Relaxed structures from a DFT study of these cases:
- a Si dangling bond (backed by three Si, a centre of the Pb family) with B in place of the Si near the interface of Si4O5N2 on Si(001)
- a Si dangling bond (backed by three Si, a centre of the Pb family) near the interface of Si4O5N2 on Si(001)

They can include metastable forms and reference structures, such as a clean host or a free molecule. Learned potentials proposed many of the starting structures, and made any amorphous part.

A periodic cell (BH5N22O54Si153), relaxed in HSE06:
235
Lattice="11.5491 0 0 0 11.5491 0 -0.5436 -0.5228 28.8671" pbc="T T T"
O 10.918 7.277 0.147
O 0.394 11.35 0.333
O 3.299 11.314 0.348
Si 10.302 11.413 0.522
Si 9.305 3.825 0.561
O 5.147 6.03 0.614
Si 4.941 11.245 0.631
Si 2.195 3.564 0.665
Si 4.574 7.54 0.676
Si 5.175 3.289 0.829
Si 9.48 7.441 0.991
Si 2.275 7.584 1.045
Si 1.846 11.35 1.145
Si 9.568 1.786 1.83
O 5.557 8.074 1.858
Si 9.56 9.568 1.973
Si 5.479 1.46 2.138
Si 5.466 5.236 2.051
Si 1.802 5.522 2.051
Si 1.845 1.831 2.249
Si 9.389 5.509 2.22
Si 5.535 9.664 2.302
Si 1.818 9.421 2.405
Si 7.581 1.72 3.271
Si 11.357 1.861 3.429
Si 7.399 5.597 3.42
Si 11.403 5.556 3.442
Si 7.621 9.646 3.401
Si 3.655 5.562 3.53
Si 11.337 9.45 3.536
Si 3.703 1.725 3.648
Si 3.693 9.565 3.759
Si 7.498 3.648 4.747
Si 7.501 7.603 4.715
Si 7.584 -0.067 4.826
Si 11.352 7.492 4.833
Si 11.362 11.449 4.797
Si 3.704 3.687 4.937
Si 11.375 3.705 4.879
Si 3.702 7.512 4.898
Si 3.644 11.448 5.069
Si 9.475 -0.103 6.206
Si 5.65 3.676 6.237
Si 9.409 3.703 6.183
Si 1.734 7.532 6.205
Si 9.401 7.529 6.158
Si 5.649 7.552 6.206
Si 5.663 11.427 6.235
Si 1.666 -0.113 6.266
Si 1.746 3.686 6.253
Si 1.706 9.477 7.547
Si 9.44 9.482 7.524
Si 1.722 1.783 7.625
Si 5.63 1.767 7.61
Si 9.45 1.794 7.587
Si 1.743 5.629 7.599
Si 5.657 5.627 7.583
Si 9.408 5.63 7.57
Si 5.622 9.484 7.568
Si 3.678 1.756 8.931
Si 3.699 5.638 8.936
Si 11.349 5.636 8.946
Si 3.648 9.502 8.88
Si 7.539 9.497 8.932
Si 11.354 9.492 8.914
Si 7.536 1.76 8.966
Si 11.362 1.783 8.971
Si 7.532 5.631 9.004
Si -0.178 -0.156 10.324
Si 3.657 -0.163 10.294
Si 7.523 -0.154 10.348
Si -0.18 3.697 10.309
Si 3.684 3.678 10.274
Si 7.521 3.665 10.323
Si -0.18 7.598 10.286
Si 3.657 7.608 10.267
Si 7.531 7.605 10.322
Si 1.768 3.67 11.643
Si 5.566 7.688 11.638
Si 1.76 -0.163 11.695
Si 5.555 -0.154 11.681
Si 9.461 -0.149 11.706
Si 9.45 3.628 11.657
Si 5.58 3.669 11.665
Si 1.742 7.574 11.663
Si 9.474 7.63 11.665
Si 9.482 5.619 12.847
Si 5.537 5.704 12.841
Si 1.755 5.602 12.963
Si 5.536 1.739 13.068
Si 9.467 1.741 13.113
Si 1.741 1.766 13.063
Si 1.794 9.477 13.093
Si 9.462 9.523 13.123
Si 5.584 9.555 13.156
Si 7.512 5.785 14.036
Si -0.213 5.454 14.248
Si 3.701 5.696 14.293
Si 7.476 1.722 14.395
Si -0.133 1.694 14.503
Si 3.619 1.799 14.488
Si -0.124 9.477 14.454
Si 7.542 9.64 14.524
Si 3.661 9.513 14.58
Si 7.322 3.867 15.276
Si -0.128 7.383 15.52
Si 7.525 7.555 15.582
Si 3.611 3.833 15.72
Si -0.266 3.633 15.835
Si 3.739 7.485 15.86
Si 0.004 -0.215 15.978
Si 3.507 -0.065 15.982
Si 7.593 -0.012 16.057
Si 9.055 3.873 16.742
Si 5.617 4.457 16.787
Si 9.482 7.093 16.766
Si 5.781 6.806 16.944
Si 1.692 6.871 16.889
Si 1.711 4.384 17.029
B 1.736 -0.122 17.058
Si 5.513 -0.028 17.309
N 9.28 5.441 17.401
Si 9.687 -0.044 17.469
O 8.279 2.778 17.76
O 1.391 7.824 18.192
O 5.364 10.11 18.199
O 6.02 3.956 18.331
N 5.634 1.357 18.418
N 9.754 7.644 18.403
O 9.444 10.236 18.448
O 10.174 1.127 18.536
O 2.03 3.695 18.49
O 6.287 6.982 18.498
Si 6.883 2.605 18.592
Si 9.687 6.02 18.937
Si 1.836 -0.053 19.159
O 11.117 5.455 19.44
Si 9.38 8.947 19.416
N 3.538 -0.096 19.541
O 3.414 8.669 19.547
Si 4.415 9.95 19.531
Si 1.806 8.377 19.642
Si 4.52 1.317 19.771
N 1.043 1.488 19.783
Si 7.135 7.07 19.881
N 1.175 10.005 19.932
Si 10.875 1.328 19.997
Si 1.923 3.033 19.968
N 7.797 8.67 20.02
O 7.392 2.317 20.091
N 8.479 5.933 20.118
N 3.463 2.514 20.554
O 1.348 7.111 20.643
O 10.388 9.05 20.733
O 7.547 -0.303 20.819
Si 0.44 5.708 20.788
O 5.395 9.723 20.796
O 10.657 0.013 20.898
O 10.177 2.491 20.896
O 1.315 4.291 20.905
H 6.135 6.841 20.926
Si 6.997 9.746 21.067
Si -0.059 10.205 21.12
Si 7.033 1.188 21.218
N 5.35 1.155 21.318
Si 9.015 5.649 21.721
N 10.753 5.878 22.013
H 2.885 0.507 22.061
Si 3.861 1.599 22.052
Si 9.259 2.665 22.248
O 8.645 4.153 22.2
O 7.988 1.664 22.431
O 8.089 6.688 22.552
O 7.285 9.26 22.598
O 0.61 10.346 22.607
Si 7.214 7.808 23.311
O 5.631 7.413 23.37
O 3.946 2.029 23.624
O 10.153 2.437 23.566
H 1.253 4.737 23.716
Si 10.953 6.165 23.706
O 10.787 7.745 24.068
Si 1.021 10.87 24.114
H 7.072 4.372 24.345
N 0.847 5.456 24.298
O 3.23 8.075 24.339
O 2.514 -0.066 24.357
O 9.635 5.54 24.438
O 0.037 0.52 24.555
Si 4.708 7.503 24.695
Si 3.585 1.035 24.901
Si 10.495 1.643 24.926
N 7.819 7.748 24.914
N 0.882 9.473 25.094
N 7.11 4.95 25.171
Si 8.379 6.091 25.305
Si 10.91 8.748 25.341
O 4.912 0.262 25.418
O 4.609 6.024 25.385
Si 2.193 8.486 25.535
O 9.787 9.896 25.465
O 9.229 0.902 25.613
N 5.37 8.616 25.83
O 11.043 2.738 25.972
Si 1.339 5.535 25.952
Si 7.052 8.83 26.036
N 7.27 10.552 26.04
O 3.047 1.954 26.119
Si 5.74 5.142 26.175
O 1.804 7.06 26.205
Si 8.903 11.006 26.265
O 2.469 4.458 26.38
Si 5.92 -0.086 26.657
O 10.905 7.898 26.711
O 2.947 9.356 26.656
N 5.097 3.675 26.802
N 8.874 6.165 26.927
Si 3.402 3.287 27.007
N -0.007 5.233 26.99
Si 4.442 9.094 27.18
O 6.464 1.294 27.309
Si -0.402 3.592 27.335
O 6.305 6.024 27.427
Si 10.463 6.5 27.411
O 7.452 8.376 27.549
Si 6.064 2.747 27.939
Si 7.637 6.794 27.938
N 5.082 10.535 27.884
O 9.225 11.008 27.858
O 0.697 2.84 28.235
O 4.368 7.897 28.245
O 9.854 3.559 28.27
O 7.411 3.422 28.517
H 1.214 7.287 28.553
N 3.178 2.993 28.724

A periodic cell (BH5N22O54Si153, charge -1, net moment 1 μB), relaxed in HSE06:
235
Lattice="11.5491 0 0 0 11.5491 0 -0.5436 -0.5228 28.8671" pbc="T T T"
O 10.916 7.276 0.144
O 3.299 11.314 0.345
O 0.393 11.35 0.33
Si 10.3 11.413 0.523
Si 9.305 3.825 0.561
O 5.146 6.03 0.613
Si 4.941 11.246 0.629
Si 2.195 3.566 0.663
Si 4.574 7.54 0.674
Si 5.174 3.289 0.828
Si 9.479 7.442 0.989
Si 2.275 7.585 1.045
Si 1.845 11.35 1.143
Si 9.568 1.786 1.83
O 5.558 8.076 1.855
Si 9.56 9.568 1.974
Si 5.479 1.46 2.136
Si 5.465 5.236 2.051
Si 1.803 5.523 2.051
Si 1.845 1.832 2.247
Si 9.389 5.51 2.218
Si 5.535 9.665 2.301
Si 1.818 9.422 2.403
Si 7.581 1.72 3.271
Si 11.358 1.86 3.429
Si 7.399 5.596 3.42
Si 11.403 5.556 3.442
Si 7.621 9.646 3.402
Si 3.655 5.561 3.531
Si 11.338 9.45 3.536
Si 3.703 1.724 3.647
Si 3.693 9.565 3.758
Si 7.498 3.647 4.748
Si 7.502 7.602 4.716
Si 7.585 -0.067 4.828
Si 11.354 7.492 4.833
Si 11.363 11.448 4.799
Si 3.705 3.686 4.937
Si 11.377 3.704 4.878
Si 3.703 7.513 4.898
Si 3.645 11.448 5.07
Si 9.476 -0.104 6.208
Si 5.65 3.674 6.238
Si 9.412 3.701 6.183
Si 1.735 7.532 6.206
Si 9.404 7.529 6.158
Si 5.648 7.553 6.206
Si 5.663 11.426 6.237
Si 1.667 -0.113 6.268
Si 1.747 3.685 6.254
Si 9.443 9.481 7.526
Si 1.723 1.782 7.628
Si 5.63 1.766 7.613
Si 9.453 1.793 7.59
Si 1.745 5.628 7.6
Si 5.656 5.627 7.582
Si 9.413 5.628 7.569
Si 1.708 9.476 7.551
Si 5.623 9.483 7.571
Si 3.679 1.754 8.936
Si 3.699 5.637 8.938
Si 11.352 5.635 8.948
Si 3.649 9.501 8.885
Si 7.541 9.495 8.934
Si 11.357 9.491 8.919
Si 7.538 1.76 8.968
Si 11.365 1.781 8.976
Si 7.535 5.631 8.996
Si -0.172 -0.157 10.332
Si 3.656 -0.164 10.302
Si 7.526 -0.155 10.349
Si -0.175 3.697 10.313
Si 3.685 3.678 10.278
Si 7.524 3.67 10.319
Si -0.174 7.596 10.29
Si 3.657 7.605 10.272
Si 7.534 7.599 10.319
Si 5.572 7.685 11.636
Si 1.763 -0.164 11.712
Si 5.56 -0.156 11.682
Si 9.462 -0.15 11.709
Si 9.45 3.628 11.655
Si 1.771 3.662 11.652
Si 5.586 3.668 11.662
Si 1.745 7.581 11.674
Si 9.475 7.63 11.664
Si 9.487 5.618 12.847
Si 5.536 5.701 12.842
Si 1.757 5.6 12.964
Si 5.535 1.741 13.064
Si 9.476 1.744 13.11
Si 1.745 1.766 13.083
Si 1.797 9.474 13.115
Si 9.473 9.519 13.123
Si 5.582 9.546 13.152
Si 7.514 5.781 14.035
Si -0.21 5.451 14.254
Si 3.7 5.692 14.301
Si 7.479 1.716 14.386
Si -0.14 1.666 14.516
Si 3.636 1.77 14.502
Si -0.131 9.499 14.477
Si 7.545 9.642 14.515
Si 3.679 9.538 14.594
Si 7.325 3.861 15.273
Si -0.121 7.389 15.514
Si 7.528 7.555 15.577
Si 3.61 3.816 15.715
Si -0.26 3.619 15.829
Si 3.735 7.495 15.854
Si 0.063 -0.212 16.009
Si 3.475 -0.068 16.013
Si 7.6 -0.014 16.057
Si 9.062 3.869 16.738
Si 5.614 4.453 16.779
Si 9.488 7.091 16.759
Si 5.777 6.805 16.932
Si 1.694 6.863 16.888
Si 1.712 4.376 17.026
B 1.757 -0.116 17.086
Si 5.503 -0.031 17.294
N 9.281 5.439 17.398
Si 9.717 -0.044 17.46
O 8.279 2.779 17.758
O 1.385 7.778 18.212
O 5.368 10.11 18.199
O 6.021 3.956 18.324
N 5.637 1.353 18.415
N 9.751 7.643 18.4
O 9.447 10.238 18.443
O 10.17 1.126 18.546
O 2.019 3.716 18.5
O 6.288 6.979 18.489
Si 6.88 2.602 18.586
Si 9.687 6.02 18.931
Si 1.838 -0.052 19.097
O 11.112 5.455 19.445
Si 9.384 8.951 19.41
O 3.412 8.664 19.546
Si 4.405 9.953 19.522
N 3.536 -0.097 19.553
Si 1.801 8.383 19.639
Si 4.514 1.313 19.761
N 1.038 1.495 19.815
Si 7.136 7.075 19.867
N 1.175 10.003 19.937
Si 10.88 1.328 20.003
Si 1.911 3.027 19.967
N 7.798 8.672 20.014
O 7.388 2.323 20.09
N 8.477 5.935 20.115
N 3.463 2.52 20.548
O 1.343 7.117 20.659
O 10.382 9.052 20.735
O 7.543 -0.301 20.82
Si 0.445 5.712 20.785
O 5.392 9.717 20.789
O 10.651 0.013 20.907
O 10.165 2.49 20.9
O 1.315 4.296 20.916
H 6.14 6.846 20.919
Si 6.991 9.747 21.054
Si -0.056 10.207 21.11
Si 7.025 1.191 21.212
N 5.345 1.155 21.317
Si 9.013 5.648 21.713
Si 3.854 1.604 22.038
N 10.749 5.878 22.013
H 2.875 0.515 22.063
Si 9.249 2.664 22.244
O 8.64 4.156 22.206
O 7.975 1.667 22.433
O 8.089 6.681 22.56
O 7.279 9.258 22.59
O 0.599 10.344 22.613
Si 7.212 7.808 23.301
O 5.629 7.41 23.37
O 3.942 2.031 23.619
O 10.138 2.437 23.57
H 1.296 4.791 23.69
Si 10.95 6.165 23.699
O 10.781 7.745 24.069
Si 1.016 10.871 24.109
H 7.068 4.384 24.335
N 0.845 5.459 24.299
O 3.227 8.074 24.341
O 2.509 -0.066 24.362
O 9.641 5.54 24.449
O 0.034 0.519 24.563
Si 4.707 7.503 24.693
Si 3.583 1.039 24.891
Si 10.49 1.643 24.923
N 7.815 7.751 24.909
N 0.88 9.474 25.098
N 7.11 4.952 25.169
Si 8.379 6.095 25.299
Si 10.909 8.749 25.338
O 4.908 0.264 25.416
O 4.607 6.024 25.386
Si 2.189 8.486 25.536
O 9.783 9.896 25.468
O 9.227 0.903 25.62
N 5.368 8.617 25.828
Si 1.337 5.536 25.949
O 11.04 2.737 25.973
Si 7.049 8.831 26.03
N 7.267 10.553 26.038
O 3.048 1.955 26.116
Si 5.741 5.143 26.172
O 1.806 7.06 26.211
Si 8.9 11.006 26.265
O 2.468 4.461 26.382
Si 5.916 -0.085 26.653
O 10.904 7.899 26.71
O 2.945 9.355 26.658
N 5.097 3.676 26.801
N 8.87 6.168 26.924
Si 3.401 3.287 27.003
N -0.009 5.234 26.987
Si 4.441 9.095 27.178
O 6.461 1.294 27.308
Si -0.405 3.593 27.332
O 6.303 6.023 27.427
Si 10.461 6.501 27.407
O 7.447 8.378 27.544
Si 6.062 2.747 27.937
Si 7.634 6.797 27.935
N 5.081 10.536 27.882
O 9.219 11.005 27.86
O 0.695 2.844 28.235
O 4.369 7.896 28.243
O 9.852 3.562 28.268
O 7.41 3.419 28.515
H 1.213 7.287 28.553
N 3.177 2.993 28.721

A periodic cell (BH5N22O54Si153, charge -2), relaxed in HSE06:
235
Lattice="11.5491 0 0 0 11.5491 0 -0.5436 -0.5228 28.8671" pbc="T T T"
O 10.914 7.276 0.142
O 3.298 11.311 0.338
O 0.394 11.35 0.32
Si 10.301 11.413 0.524
Si 9.304 3.824 0.563
O 5.146 6.03 0.61
Si 4.94 11.246 0.631
Si 2.197 3.565 0.663
Si 4.573 7.54 0.672
Si 5.176 3.29 0.829
Si 9.479 7.442 0.992
Si 2.276 7.583 1.046
Si 1.844 11.35 1.139
Si 9.568 1.785 1.83
O 5.565 8.079 1.843
Si 1.802 5.52 2.049
Si 9.561 9.568 1.976
Si 5.479 1.46 2.135
Si 5.466 5.237 2.051
Si 1.846 1.829 2.242
Si 9.387 5.508 2.219
Si 5.538 9.665 2.3
Si 1.817 9.424 2.401
Si 7.581 1.72 3.272
Si 11.361 1.856 3.425
Si 7.398 5.596 3.422
Si 11.403 5.554 3.439
Si 7.622 9.646 3.405
Si 3.653 5.561 3.529
Si 11.339 9.449 3.538
Si 3.702 1.724 3.646
Si 3.693 9.566 3.754
Si 7.503 7.601 4.722
Si 7.587 -0.068 4.832
Si 7.497 3.647 4.752
Si 11.354 7.49 4.834
Si 11.365 11.447 4.801
Si 3.703 3.686 4.936
Si 11.378 3.699 4.875
Si 3.7 7.515 4.896
Si 3.647 11.447 5.069
Si 9.478 -0.106 6.211
Si 5.646 3.676 6.24
Si 9.417 3.696 6.181
Si 1.736 7.532 6.208
Si 9.409 7.526 6.161
Si 5.644 7.556 6.206
Si 5.664 11.426 6.24
Si 1.746 3.684 6.254
Si 1.671 11.433 6.27
Si 9.444 9.478 7.528
Si 1.724 1.781 7.629
Si 5.63 1.768 7.614
Si 9.454 1.793 7.592
Si 1.745 5.627 7.6
Si 5.65 5.631 7.579
Si 9.42 5.622 7.564
Si 1.71 9.475 7.555
Si 5.623 9.483 7.574
Si 3.68 1.752 8.94
Si 3.696 5.636 8.943
Si 3.651 9.499 8.892
Si 7.544 9.493 8.938
Si 11.358 9.492 8.925
Si 7.537 1.761 8.969
Si 11.366 1.779 8.98
Si 7.537 5.63 8.98
Si 11.356 5.633 8.952
Si -0.169 -0.158 10.34
Si 3.654 -0.165 10.309
Si -0.172 3.695 10.319
Si 3.684 3.675 10.283
Si 7.523 3.679 10.312
Si -0.172 7.596 10.296
Si 3.657 7.603 10.28
Si 7.536 7.587 10.313
Si 7.526 -0.156 10.351
Si 9.445 3.63 11.648
Si 5.58 7.681 11.63
Si 1.764 -0.165 11.724
Si 5.564 -0.16 11.678
Si 9.46 -0.148 11.707
Si 1.772 3.654 11.664
Si 5.592 3.669 11.659
Si 1.747 7.586 11.687
Si 9.471 7.629 11.661
Si 9.488 5.618 12.845
Si 5.536 5.7 12.842
Si 1.757 5.598 12.971
Si 5.534 1.738 13.054
Si 9.48 1.749 13.104
Si 1.746 1.764 13.104
Si 1.8 9.475 13.135
Si 5.58 9.539 13.145
Si 9.473 9.52 13.118
Si 7.515 5.777 14.036
Si -0.211 5.449 14.26
Si 3.701 5.688 14.31
Si 7.479 1.714 14.377
Si -0.149 1.657 14.528
Si 3.648 1.759 14.516
Si -0.139 9.505 14.49
Si 7.544 9.641 14.51
Si 3.692 9.547 14.609
Si 7.326 3.857 15.275
Si -0.117 7.391 15.516
Si 7.526 7.556 15.575
Si 3.605 3.807 15.721
Si -0.257 3.613 15.832
Si 3.731 7.498 15.856
Si 0.088 -0.213 16.029
Si 3.456 -0.062 16.038
Si 7.601 -0.015 16.051
Si 9.065 3.866 16.738
Si 5.611 4.451 16.779
Si 9.489 7.092 16.755
Si 5.773 6.802 16.928
Si 1.694 6.857 16.892
Si 1.71 4.377 17.026
B 1.762 -0.105 17.081
Si 5.499 -0.032 17.288
N 9.277 5.44 17.4
Si 9.726 -0.045 17.456
O 8.282 2.784 17.769
O 1.381 7.763 18.223
O 5.374 10.112 18.206
O 6.021 3.957 18.327
N 5.642 1.352 18.42
N 9.747 7.644 18.401
O 9.444 10.242 18.449
O 2.013 3.732 18.512
O 6.285 6.978 18.489
O 10.164 1.123 18.554
Si 6.88 2.603 18.587
Si 9.684 6.021 18.929
Si 1.84 -0.049 19.069
Si 9.383 8.954 19.408
O 11.107 5.455 19.451
Si 4.401 9.954 19.52
N 3.534 -0.098 19.558
Si 1.797 8.388 19.638
O 3.41 8.663 19.554
Si 4.509 1.313 19.755
N 1.033 1.501 19.826
Si 7.133 7.077 19.863
N 1.174 10.005 19.939
Si 10.879 1.328 20.005
Si 1.905 3.028 19.967
N 7.797 8.672 20.016
O 7.383 2.329 20.097
N 8.475 5.936 20.117
N 3.46 2.522 20.549
O 1.339 7.122 20.669
O 10.377 9.055 20.738
O 7.539 -0.299 20.826
Si 0.445 5.715 20.785
O 5.387 9.716 20.792
O 10.648 0.016 20.917
O 10.157 2.49 20.903
O 1.312 4.3 20.926
H 6.142 6.848 20.92
Si 6.986 9.748 21.051
Si -0.056 10.21 21.105
Si 7.017 1.193 21.211
N 5.339 1.155 21.318
Si 9.011 5.647 21.71
Si 3.847 1.603 22.031
N 10.745 5.878 22.015
H 2.865 0.517 22.066
Si 9.241 2.663 22.243
O 8.636 4.158 22.212
O 7.965 1.669 22.437
O 8.09 6.678 22.567
O 7.276 9.258 22.59
O 0.593 10.344 22.616
Si 7.211 7.808 23.298
O 5.627 7.407 23.37
O 3.938 2.032 23.616
O 10.13 2.434 23.572
H 1.304 4.805 23.681
Si 10.947 6.165 23.697
O 10.779 7.745 24.07
Si 1.012 10.872 24.106
H 7.07 4.384 24.335
N 0.843 5.459 24.298
O 3.225 8.073 24.34
O 2.506 -0.066 24.364
O 9.643 5.54 24.455
O 0.033 0.521 24.568
Si 4.706 7.504 24.692
Si 3.581 1.041 24.886
Si 10.486 1.643 24.923
N 7.812 7.752 24.909
N 0.878 9.475 25.098
N 7.109 4.953 25.168
Si 8.377 6.098 25.299
Si 10.907 8.748 25.337
O 4.905 0.264 25.413
O 4.607 6.025 25.386
Si 2.187 8.487 25.534
O 9.781 9.895 25.468
O 9.224 0.902 25.622
N 5.365 8.618 25.825
Si 1.336 5.536 25.947
O 11.033 2.739 25.973
Si 7.047 8.831 26.029
N 7.265 10.553 26.037
O 3.048 1.958 26.113
Si 5.741 5.143 26.172
O 1.805 7.061 26.208
Si 8.898 11.005 26.267
O 2.469 4.463 26.379
Si 5.912 -0.086 26.651
O 10.904 7.9 26.71
O 2.944 9.357 26.653
N 5.098 3.677 26.799
N 8.869 6.171 26.923
Si 3.402 3.288 27.003
N -0.01 5.235 26.985
Si 4.438 9.095 27.177
O 6.458 1.294 27.303
Si -0.404 3.593 27.332
O 6.304 6.024 27.425
Si 10.459 6.501 27.407
O 7.444 8.378 27.543
Si 6.062 2.747 27.938
Si 7.635 6.799 27.937
N 5.079 10.535 27.88
O 9.216 11.002 27.86
O 0.703 2.845 28.226
O 4.363 7.891 28.235
O 9.858 3.564 28.274
O 7.417 3.417 28.503
H 1.216 7.285 28.554
N 3.18 2.993 28.718
